First-principles data

r²SCAN run on cubic BAs (No. 216), B-site Au in the core of the 90° B-core Shockley partial, Burgers vector 1/6⟨112⟩, line along ⟨110⟩, glide plane (111), core structure: glide set, with the double-period reconstruction, one defect per 13.5 Å of line finished: nearest-neighbour distance of Au in the bulk, charge state -1 = 2.35 Å, Löwdin charge of Au in the bulk, charge state -1 = 0.70 e, m_Hirshfeld(Au) in the bulk, q = -1 = 0.22 Bohr magnetons